Simulation summary

r2SCAN predicts that Mn5C2 in C2/c, monoclinic has an average phonon frequency of the Mn atoms of 221 cm⁻¹ and an average phonon frequency of the C atoms of 457 cm⁻¹.
r2SCAN predicts that TlFeS2 in C2/m, monoclinic has an average phonon frequency of the Tl atoms of 33 cm⁻¹, an average phonon frequency of the Fe atoms of 217 cm⁻¹ and an average phonon frequency of the S atoms of 218 cm⁻¹.
r2SCAN predicts that monoclinic Lu2O3 in C2/m has an average phonon frequency of the Lu atoms of 139 cm⁻¹ and an average phonon frequency of the O atoms of 420 cm⁻¹.
r²SCAN+rVV10 predicts that ScPS4 in P-1 has an average phonon frequency of the Sc atoms of 204 cm⁻¹, an average phonon frequency of the P atoms of 408 cm⁻¹ and an average phonon frequency of the S atoms of 254 cm⁻¹.
r²SCAN+rVV10 gives RbAs in P2_12_12_1, orthorhombic an average phonon frequency of the Rb atoms of 72 cm⁻¹ and an average phonon frequency of the As atoms of 132 cm⁻¹.
r²SCAN+rVV10 gives Cu2Al2Te3S in C2, monoclinic an average phonon frequency of the Cu atoms of 121 cm⁻¹, an average phonon frequency of the Al atoms of 291 cm⁻¹, an average phonon frequency of the Te atoms of 119 cm⁻¹ and an average phonon frequency of the S atoms of 265 cm⁻¹.
r2SCAN predicts that Ca3Zn2P4 in C2/m, monoclinic has a centroid of the phonon DOS of 196 cm⁻¹, a Debye temperature from the mean lattice vibrational frequency of 377 K, a largest gap in the vibrational density of states (VDOS) of 90 cm⁻¹, a vibrational energy at 0 K of 36.5 meV atom⁻¹ and a mass-specific isochoric heat capacity at 298 K of 0.551 J/g·K.
r2SCAN gives Ag2HgGeS4 in Pc an average phonon frequency of the Ag atoms of 67 cm⁻¹, an average phonon frequency of the Hg atoms of 53 cm⁻¹, an average phonon frequency of the Ge atoms of 203 cm⁻¹ and an average phonon frequency of the S atoms of 247 cm⁻¹.
r2SCAN predicts that SnF4 in I4_1/a, tetragonal has an average phonon frequency of the Sn atoms of 206 cm⁻¹ and an average phonon frequency of the F atoms of 345 cm⁻¹.
r2SCAN predicts that MnPt7 in Fm-3m, cubic has an average phonon frequency of the Mn atoms of 181 cm⁻¹ and an average phonon frequency of the Pt atoms of 118 cm⁻¹.
r2SCAN predicts that InF3 in R-3c, rhombohedral has an average phonon frequency of the In atoms of 184 cm⁻¹ and an average phonon frequency of the F atoms of 289 cm⁻¹.
r2SCAN gives SrAg2GeSe2S2 in C2, monoclinic an average phonon frequency of the Ag atoms of 73 cm⁻¹, an average phonon frequency of the Sr atoms of 82 cm⁻¹, an average phonon frequency of the Ge atoms of 206 cm⁻¹, an average phonon frequency of the Se atoms of 137 cm⁻¹ and an average phonon frequency of the S atoms of 225 cm⁻¹.
r2SCAN gives KH3PO3F in P21/c an average phonon frequency of the K atoms of 123 cm⁻¹, an average phonon frequency of the H atoms of 1478 cm⁻¹, an average phonon frequency of the P atoms of 564 cm⁻¹, an average phonon frequency of the O atoms of 471 cm⁻¹ and an average phonon frequency of the F atoms of 224 cm⁻¹.
r²SCAN+rVV10 gives Hf3ZrS8 in R-3m, rhombohedral an average phonon frequency of the Hf atoms of 110 cm⁻¹, an average phonon frequency of the Zr atoms of 157 cm⁻¹ and an average phonon frequency of the S atoms of 261 cm⁻¹.
r²SCAN+U predicts that BaInCrF6 in P3m1 has an average phonon frequency of the Ba atoms of 84 cm⁻¹, an average phonon frequency of the In atoms of 68 cm⁻¹, an average phonon frequency of the Cr atoms of 337 cm⁻¹ and an average phonon frequency of the F atoms of 263 cm⁻¹.
r²SCAN+rVV10 predicts that Ba2SiS4 in P2_1/m, monoclinic has an average phonon frequency of the Ba atoms of 84 cm⁻¹, an average phonon frequency of the Si atoms of 399 cm⁻¹ and an average phonon frequency of the S atoms of 227 cm⁻¹.
r²SCAN+rVV10 gives Cs2AgBiCl6 double perovskite in Fm-3m, cubic an average phonon frequency of the Cs atoms of 43 cm⁻¹, an average phonon frequency of the Ag atoms of 84 cm⁻¹, an average phonon frequency of the Bi atoms of 93 cm⁻¹ and an average phonon frequency of the Cl atoms of 123 cm⁻¹.
r2SCAN gives Al6C3N2 in R-3m, rhombohedral an average phonon frequency of the Al atoms of 383 cm⁻¹, an average phonon frequency of the C atoms of 661 cm⁻¹ and an average phonon frequency of the N atoms of 538 cm⁻¹.
r2SCAN predicts that CoPS in Pbca, orthorhombic has an average phonon frequency of the Co atoms of 277 cm⁻¹, an average phonon frequency of the P atoms of 360 cm⁻¹ and an average phonon frequency of the S atoms of 337 cm⁻¹.
r2SCAN gives AgSeF6 in Fm-3m, cubic a centroid of the phonon DOS of 209 cm⁻¹, a Debye temperature from the mean lattice vibrational frequency of 401 K, a largest gap in the vibrational density of states (VDOS) of 45 cm⁻¹, a vibrational energy at 0 K of 38.9 meV atom⁻¹ and a mass-specific isochoric heat capacity at 298 K of 0.595 J/g·K.
r²SCAN+rVV10 predicts that Cs2CaThTe4 in P2/m has an average phonon frequency of the Cs atoms of 57 cm⁻¹, an average phonon frequency of the Ca atoms of 154 cm⁻¹, an average phonon frequency of the Th atoms of 88 cm⁻¹ and an average phonon frequency of the Te atoms of 89 cm⁻¹.
r2SCAN gives Ca2AlTiSi2O9F in P1 an average phonon frequency of the Ca atoms of 210 cm⁻¹, an average phonon frequency of the Al atoms of 420 cm⁻¹, an average phonon frequency of the Ti atoms of 353 cm⁻¹, an average phonon frequency of the Si atoms of 586 cm⁻¹, an average phonon frequency of the O atoms of 497 cm⁻¹ and an average phonon frequency of the F atoms of 353 cm⁻¹.
r²SCAN+U gives FeIn2O4 in I41/amd an average phonon frequency of the Fe atoms of 169 cm⁻¹, an average phonon frequency of the In atoms of 178 cm⁻¹ and an average phonon frequency of the O atoms of 419 cm⁻¹.
r2SCAN gives BaBiAlO4 in P21/m an average phonon frequency of the Ba atoms of 96 cm⁻¹, an average phonon frequency of the Bi atoms of 108 cm⁻¹, an average phonon frequency of the Al atoms of 475 cm⁻¹ and an average phonon frequency of the O atoms of 402 cm⁻¹.
r2SCAN gives Sr3P14 in P2_1/c, monoclinic an average phonon frequency of the Sr atoms of 86 cm⁻¹ and an average phonon frequency of the P atoms of 277 cm⁻¹.
r2SCAN predicts that La2O2S in P6_3/mmc, hexagonal has an average phonon frequency of the La atoms of 137 cm⁻¹, an average phonon frequency of the O atoms of 346 cm⁻¹ and an average phonon frequency of the S atoms of 205 cm⁻¹.
r²SCAN+U predicts that Sr6BiFe(BO3)6 in R-3, rhombohedral has an average phonon frequency of the Sr atoms of 134 cm⁻¹, an average phonon frequency of the Bi atoms of 103 cm⁻¹, an average phonon frequency of the Fe atoms of 251 cm⁻¹, an average phonon frequency of the B atoms of 894 cm⁻¹ and an average phonon frequency of the O atoms of 455 cm⁻¹.
r2SCAN gives MgCN2 in I-42d, tetragonal an average phonon frequency of the Mg atoms of 313 cm⁻¹, an average phonon frequency of the C atoms of 874 cm⁻¹ and an average phonon frequency of the N atoms of 594 cm⁻¹.
r²SCAN+U predicts that MnHf4(PO4)6 in R-3, rhombohedral has an average phonon frequency of the Mn atoms of 139 cm⁻¹, an average phonon frequency of the Hf atoms of 165 cm⁻¹, an average phonon frequency of the P atoms of 662 cm⁻¹ and an average phonon frequency of the O atoms of 510 cm⁻¹.
r2SCAN gives Pt3In7 in Im-3m, cubic an average phonon frequency of the Pt atoms of 100 cm⁻¹ and an average phonon frequency of the In atoms of 110 cm⁻¹.
r2SCAN gives Ba2Mg2CuP3 in P6_3/mmc, hexagonal an average phonon frequency of the Ba atoms of 89 cm⁻¹, an average phonon frequency of the Mg atoms of 247 cm⁻¹, an average phonon frequency of the Cu atoms of 112 cm⁻¹ and an average phonon frequency of the P atoms of 228 cm⁻¹.
r²SCAN+U gives SrMnSbO6 in P312 a centroid of the phonon DOS of 346 cm⁻¹, a Debye temperature from the mean lattice vibrational frequency of 664 K, a largest gap in the vibrational density of states (VDOS) of 53 cm⁻¹, a vibrational energy at 0 K of 64.4 meV atom⁻¹ and a mass-specific isochoric heat capacity at 298 K of 0.480 J/g·K.